Formula & Case & Method & Remark & Result \\
\hline
reaction [TiO(H2O)5]²⁺ + HF ⇌ [TiF(OH)(H2O)4]²⁺ + H2O in aqueous solution & - & r2SCAN-D4/SMD//B3LYP-D4 with no outer waters & not checked against measurements, and ωB97M-V/SMD's mean absolute error on binding constants is 8.1 log units & base-10 logarithm of the equilibrium constant at 25 °C 6.2 \\
the aqueous equilibrium [Ti(OH)4(H2O)2] + C4H7NO4 ⇌ [Ti(C4H5NO4)(OH)2(H2O)] + 3 H2O & ligand, in any protonation state: iminodiacetate & ωB97M-V/SMD//B3LYP-D4 with no outer waters & not checked against measurements, and ωB97M-V/SMD's mean absolute error on binding constants is 8.1 log units & base-10 logarithm of the equilibrium constant at 25 °C 14.8; ΔG°_rxn(25 °C) -84.6 kJ mol⁻¹ \\
complexation reaction [WOF6]²⁻ + HF = [WF7(OH)]²⁻ in water & - & PBE0-D3(BJ)/SMD//B3LYP-D4 with 12 explicit outer waters & not checked against measurements, and ωB97M-V/SMD's mean absolute error on binding constants is 1.8 log units & base-10 logarithm of the equilibrium constant at 25 °C -16.1 \\
the aqueous equilibrium [HfF2(OH)2(H2O)2] + HF ⇌ [HfF3(OH)(H2O)2] + H2O & - & ωB97M-V/SMD//B3LYP-D4 with 12 explicit outer waters plus a DLPNO-CCSD(T) correction found without them & not checked against measurements, and ωB97M-V/SMD's mean absolute error on binding constants is 1.8 log units & base-10 logarithm of the equilibrium constant at 25 °C 10.3 \\